Simulation summary

We ran r2SCAN on Ca3Mg2Ni13 in R-3m and found that its ρλ along the worst axis is 18.9 ×10⁻¹⁶ Ω m² and its transport spin polarization P_t is 17 %.
When Heusler Ru2TaGa in Fm-3m is calculated with HSE06, the theoretical minimum direct energy gap is 0.75 eV, the bandgap calculated with spin–orbit coupling (SOC) is 0.25 eV and the theoretical min. direct gap (incl. SOC) is 0.68 eV.
We ran r2SCAN on TlPaNpO6 in Imma and found that its Pa 5f electron count per atom (filled states) is 1.5, its occupied Pa 5f band center relative to the valence band maximum is -2.14 eV, its Np 6d electron count per atom (filled states) is 1.6, its occupied Np 6d band center relative to the valence band maximum is -3.52 eV, its Np 5f electron count per atom (filled states) is 3.6 and its occupied Np 5f band center relative to the valence band maximum is -1.61 eV.
When Sc2Pt2InAl3 in Cm is calculated with r2SCAN, the Sc 3d electron count per atom (filled states) is 1.8, the normalized first moment of the occupied Sc 3d projected density of states about E_F is -2.02 eV, the Pt 5d electron count per atom (filled states) is 9.0, the normalized first moment of the occupied Pt 5d projected density of states about E_F is -4.12 eV, the In 5s electron count per atom (filled states) is 1.1 and the normalized first moment of the occupied In 5s projected density of states about E_F is -6.29 eV.